First-principles data

compound & symmetry & case & method & remark & result \\
\hline
LaPdRuSn2 & I-4m2 & (100) surface, 8.9 Å film & PBE & - & electronic density of states near the Fermi level (within about 0.2 eV) 0.702 states/eV per atom \\
Ru & - & (0001) face, film 4.2 angstroms in thickness & PBE+SOC & - & electronic density of states near the Fermi level (within about 0.2 eV) 1.332 states/eV per atom \\
HfSnS2Se2 & Cm, #8 & nanosheet, 2-layer-thick film & PBE+D3(BJ) & - & electronic density of states near the Fermi level (within about 0.2 eV) 0.169 states/eV per atom \\
CrFeCoSi & F-43m, #216 & (1 1 0) face, film 6.0 angstroms in thickness & PBE & doubtful & electronic density of states near the Fermi level (within about 0.2 eV) 0.929 states/eV per atom; spin polarization around the Fermi energy 16.82 %; largest atomic spin magnetic moment 2.371 Bohr magnetons \\
WTiC2 & R-3m, #166 & (10-10) face, film 4.4 angstroms in thickness & LDA & - & electronic density of states near the Fermi level (within about 0.2 eV) 0.470 states/eV per atom \\
B20 NiSi & - & (0 0 1) face, film 4.5 angstroms in thickness & PBEsol & - & electronic density of states near the Fermi level (within about 0.2 eV) 0.401 states/eV per atom \\
VWN2 & Imm2, #44 & (1 0 0) face, film 4.2 angstroms in thickness & PBE & - & electronic density of states near the Fermi level (within about 0.2 eV) 0.921 states/eV per atom \\
Au5CuSn6 & P-3m1, #164 & (10-10) face, film 3.7 angstroms in thickness & PBE+D3(BJ) & - & electronic density of states near the Fermi level (within about 0.2 eV) 0.604 states/eV per atom \\
L12 YIn3 & - & - & r2SCAN & - & electronic density of states near the Fermi level (within about 0.2 eV) 0.453 states/eV per atom \\
LiNiOS & P3m1, #156 & (11-20) face, film 7.5 angstroms in thickness & PBEsol & - & electronic density of states near the Fermi level (within about 0.2 eV) 0.580 states/eV per atom \\
TiNiSi2 & Pmn21 & - & PBEsol & - & electronic density of states near the Fermi level (within about 0.2 eV) 0.365 states/eV per atom \\
ordered W0.5Mo0.5Si2 & - & (010)-cut slab, film thickness ca. 8 Å, Miller indices {001} in the underlying tetragonal lattice, As substitution at the outermost Si positions & PBEsol & doubtful & electronic density of states near the Fermi level (within about 0.2 eV) 0.756 states/eV per atom \\
CoNi2 & P-3m1, #164 & (0001) face, film 18.0 angstroms in thickness & PBEsol & - & electronic density of states near the Fermi level (within about 0.2 eV) 1.235 states/eV per atom; spin polarization around the Fermi energy -73.96 %; largest atomic spin magnetic moment 1.756 Bohr magnetons \\
HfWN2 & P-6m2 & (11-20) surface, 4.4 Å film & PBEsol & - & electronic density of states near the Fermi level (within about 0.2 eV) 0.756 states/eV per atom \\
AlFe2Si & Fm-3m, #225 & (1 1 0) face, film 7.9 angstroms in thickness & PBE & doubtful & electronic density of states near the Fermi level (within about 0.2 eV) 1.216 states/eV per atom \\
ordered W0.6Mo0.4 & Fmmm, #69 & (0 1 0) face, film 9.0 angstroms in thickness & PBE & - & electronic density of states near the Fermi level (within about 0.2 eV) 0.848 states/eV per atom \\